Simulation summary

Q: What does DFT (LDA) give for Mo3Rh2Co [P-6m2, no. 187] (at 4 GPa)?
A: The density of states within about 0.2 eV of the Fermi level is 0.993 states/eV per atom, the spin polarisation near the Fermi level is -5.47 % and the largest spin moment on one atom is 0.357 μB.

Q: What does MACE-MPA-0 (machine-learned potential) give for BiSbS2O2 [Cmcm, no. 63]?
A: The bulk modulus is 92 GPa.